Computed values

* zinc-blende GaAs (F-43m), B on Ga's site next to interstitial H, charge 0, spin 1/2, about C3v symmetry: r²SCAN on HSE06 geometries net spin on all the As atoms 0.67 electrons, net spin on all the B atoms 0.12 electrons, net spin on all the Ga atoms 0.10 electrons, net spin on all the H atoms 0.12 electrons